DFT results

| Compound | Space group | System | Functional | Result |
|---|---|---|---|---|
| cubic Hf3Ta3N | Fd-3m, #227 | - | r2SCAN | volume per atom 17.5 Å^3/atom |
| CsW2O6 | Fd-3m | - | PBEsol | formation enthalpy -2.23 eV/atom |
| Pd3S | Cmcm | (112) surface | r2SCAN | workfunction 5.16 eV |
| monoclinic MgHf5N6 | C2/m, #12 | - | RPBE | RPBE adsorption energy of H -0.44 eV |